Computed values

GGA-PBEsol gives In6N5P [P3m1, No. 156] a volume of 16.9 Å³/atom.